RPBE at r²SCAN's lattice predicts that interstitial H in baddeleyite (zirconium oxide) (defect charge -1, C1 point symmetry) has an average H–Zr bond length over 2 bonds to the defect H of 2.004 Å.